First-principles data

| Compound | Symmetry | Functional | Result |
|---|---|---|---|
| TlV3O6(SeO3)2 | P63 | r²SCAN+rVV10 | rms displacement of O along c at 298 K 0.110 Å; rms thermal displacement of O atoms normal to the c axis at 298 K 0.102 Å |
| Li2Ag2TiS4 | I-42m | r²SCAN | rms displacement of S along c at 298 K 0.137 Å; rms thermal displacement of S atoms normal to the c axis at 298 K 0.122 Å |
| monoclinic K2TeCl6 | - | r²SCAN+rVV10 | rms displacement u_rms of Te along [100] at T = 298 K 0.147 Å |
| AgGaTeSe | I212121 | r²SCAN+rVV10 | rms displacement u_rms of Te along [100] at T = 298 K 0.121 Å; RMS atomic displacement (Te, b axis, 298 K) 0.129 Å; rms displacement of Te along c at 298 K 0.135 Å; rms displacement u_rms of Se along [100] at T = 298 K 0.127 Å; RMS atomic displacement (Se, b axis, 298 K) 0.124 Å; rms displacement of Se along c at 298 K 0.141 Å |
| Ga5P3Te3 | Pmm2 | r²SCAN+rVV10 | rms displacement u_rms of Ga along [100] at T = 298 K 0.098 Å; RMS atomic displacement (Ga, b axis, 298 K) 0.094 Å; rms displacement of Ga along c at 298 K 0.096 Å; rms displacement u_rms of P along [100] at T = 298 K 0.086 Å; RMS atomic displacement (P, b axis, 298 K) 0.088 Å; rms displacement of P along c at 298 K 0.086 Å |
| La4Bi2O9 | P1 | r²SCAN | rms displacement u_rms of O along [100] at T = 298 K 0.122 Å; RMS atomic displacement (O, b axis, 298 K) 0.118 Å; rms displacement of O along c at 298 K 0.115 Å |
| Ag2CdSiTe3S | Cm | r²SCAN+rVV10 | rms displacement u_rms of S along [100] at T = 298 K 0.115 Å; RMS atomic displacement (S, b axis, 298 K) 0.145 Å; rms displacement of S along c at 298 K 0.116 Å |
| Ba2ScGaS5 | Cmc21 | r²SCAN+rVV10 | rms displacement u_rms of Ga along [100] at T = 298 K 0.090 Å; RMS atomic displacement (Ga, b axis, 298 K) 0.099 Å; rms displacement of Ga along c at 298 K 0.104 Å; rms displacement u_rms of S along [100] at T = 298 K 0.092 Å; RMS atomic displacement (S, b axis, 298 K) 0.101 Å; rms displacement of S along c at 298 K 0.101 Å |